Calculated properties

Al₂Se₂Te quintuple layer of α-In₂Se₃ type (Se-Al-Te-Al-Se from the top), coherent polarization switching at fixed lattice, from fourfold-coordinated metal at the bottom and sixfold at the top, s = path length over all atoms by r²SCAN+rVV10 (remark: not checked against measurements) => electrostatic potential offset of the upper vacuum from the lower vacuum at path coordinate s = 2.19 Å -0.36 V, electrostatic potential offset of the upper vacuum from the lower vacuum at path coordinate s = 2.51 Å 0.00 V